PtSSe, 2D sheet by DFT-PBEsol (remark: doubtful) → ionization potential (IP) 5.63 eV
BiSb (space group R3m), (11-20) surface, 11.1 Å film by DFT-HSE06 (remark: doubtful: the step to a band edge, which was taken from another method's bands, may not hold here) → computed lowest direct bandgap 0.414 eV
GaAl3PAs3 (space group Amm2) by DFT-PBE → density ρ 3.688 g cm⁻³, mean nearest-neighbour (NN) spacing 2.440 Å, lattice constant a 4.017 Å, b lattice parameter 8.031 Å, unit cell dimension c 11.34 Å, average nearest-neighbor distance around As (CN = 4) 2.473 Å
SrNbRu2Si2 (space group P4mm), W on the Nb site (WNb), 1 in 4 by DFT-PBE → lattice constant a 4.081 Å, unit cell dimension c 7.127 Å, ⟨dNN⟩ (dopant site, 9-fold coordination) 2.785 Å, relative change in volume per atom -1.428 %
pyrite-type RuS2 (space group Pa-3), (001) surface, 8.4 Å film by DFT-r2SCAN → computed VBM–CBM gap 1.08 eV; vs expt.: bulk RuS2 (pyrite, Pa-3): band gap = 1.3 eV (indirect, approximate, optical absorption)
3R-GaSe, 2D sheet, 1 layer by PBE+D3 → average electron effective mass 0.15 mₑ
ordered In0.75Al0.25N (space group R3m), Sc on the In site (ScIn) (site 1 of 3), 1 in 12 by DFT-PBE → computed widest gap in the density of states around EF 0.240 eV, computed HOMO-LUMO energy gap ΔEHL 0.240 eV
YSi2 (space group P6/mmm), Ge substituting for Si, 25% Ge by DFT-PBEsol → lattice constant a 4.150 Å, unit cell dimension c 3.872 Å, ⟨dNN⟩ (dopant site, 3-fold coordination) 2.396 Å, relative change in volume per atom 3.338 %
gray selenium (Se), neutral N interstitial (N(i)), 27-atom cell, from the pure elements by r2SCAN+D3(BJ)-ATM (remark: doubtful: it relaxed to a cell whose proportions differ from the given one's by over 8%) → E_form 2.82 eV
stishovite (SiO2), (100) slab, 4.2 Å film by r2SCAN+rVV10 → electron affinity (EA) 3.91 eV; vs expt.: SiO2 (amorphous): electron affinity = 0.9 eV (298 K)
ordered In0.5Ga0.5Sb (space group Cm) by DFT-r2SCAN → lattice constant a 6.569 Å, b lattice parameter 5.559 Å, unit cell dimension c 11.20 Å
GaAl2P3 (space group P3m1) by HSE06@PBE → computed VBM–CBM gap 2.26 eV
Nb3MoCN2 (space group I4mm), (100) slab, 10.9 Å film by DFT-r2SCAN → density of electronic states g(E) within roughly 0.2 eV on either side of the Fermi level 0.480 states/eV per atom
Zn2Al5 (space group C2/m), neutral Zn interstitial (Zn(i)), 35-atom cell by DFT-PBE (remark: doubtful: the result may have an error that comes from the set-up or the analysis) → maximum displacement of a host atom from its unrelaxed position 2.009 Å
TiPdSi2 (space group P2_1/m), (010) slab, 3.5 Å film by DFT-PBEsol → density of electronic states g(E) within roughly 0.2 eV on either side of the Fermi level 0.783 states/eV per atom
ZrSSe (space group R3m), 2D sheet, 2 layers by DFT (LDA) → cleaving energy 0.27 J/m2
TiMoSi2 (space group Pmn21), (100) surface, 5.9 Å film by DFT-PBE → density of electronic states g(E) within roughly 0.2 eV on either side of the Fermi level 0.756 states/eV per atom
calcite-type GaBO3, neutral O vacancy (VO), 40-atom cell, from the pure elements by DFT-PBE (remark: doubtful: it includes the strain energy of another functional's geometry) → E_form 5.54 eV
MgZnHf4N6I2 (space group I4/mmm) by DFT-r2SCAN → enthalpy of formation -1.27 eV atom⁻¹
ordered Cd0.5Hg0.5S (space group Cm) by DFT-r2SCAN (remark: doubtful: it includes the strain energy of another functional's geometry) → enthalpy of formation -0.49 eV atom⁻¹
Sn3GeO8 (space group Pmmm) by DFT-r2SCAN → computed widest gap in the density of states around EF 1.538 eV, computed HOMO-LUMO energy gap ΔEHL 1.538 eV
InGaO3 (space group R-3) by HSE06@PBE → computed widest gap in the density of states around EF 2.948 eV, computed HOMO-LUMO energy gap ΔEHL 2.948 eV; vs expt.: InGaO3 (β-Ga2O3 type, C2/m): band gap = 3.3 eV (approximate)
Cs2CoNiCl6 (space group P-3m1) by optB88-vdW → largest single-site spin moment (m_max) 2.490 Bohr magnetons
In2Ga2P3As (space group R3m), (11-20) slab, 10.2 Å film by DFT-HSE06 → electron affinity (EA) 3.89 eV
SnGeSSe (space group R3m), (11-20) slab, 6.0 Å film by DFT (LDA) → computed VBM–CBM gap 0.81 eV
Ga4Al2N5P (space group P3m1), Sn substituting for Al (next to 4 N), 1 in 8 by DFT (LDA) → energy of substitution 4.55 eV
HfVO4 (space group P21), (001) surface, 14.9 Å film by DFT (LDA) (remark: doubtful: it includes the strain energy of another functional's geometry) → specific surface energy 2.72 J/m2
GaAl2As3 (space group Immm), Si on the Al site (SiAl), 10% Si by DFT-PBEsol → density of electronic states g(E) within roughly 0.4 eV on either side of the Fermi level 0.426 states/eV per atom
TiO (space group P6_3/mmc) by RPBE → density of electronic states g(E) within roughly 0.4 eV on either side of the Fermi level 0.435 states/eV per atom
CoNiSi4 (space group C2/m), (100) slab, 12.3 Å film by DFT-PBEsol → specific surface energy 1.55 J/m2
AgP2SbSe6 (space group C2), 2D sheet, 2 layers by PBE+D3(BJ) → average electron effective mass 0.16 mₑ
monoclinic InSe (space group C2/m), sheet, 3 layers by PBE+D3(BJ) → harmonic mean of the directional hole effective masses 0.823 mₑ